First-principles data

| Crystal | Symmetry | System | Theory | Atomic volume [Å³/atom] |
|---|---|---|---|---|
| In$_{2}$CaSb | P4/mmm | at 4.5 GPa | PBEsol | 24 |